Computed values

GGA-PBE gives rhombohedral K2HCl(11-20) surface (R-3m, #166) (thickness t = 6.4 Å) a computed band gap of 2.81 eV. MS2 predicts that rhombohedral In2PAs(11-20) surface (R-3m, #166) (thickness t = 9.8 Å) has a computed band gap of 0.00 eV. GGA-PBE predicts that a sheet of Ge2TeSe has a computed band gap of 0.97 eV. HSE06@PBE gives monoclinic HfSSe (C2/m, #12) a computed band gap of 1.40 eV.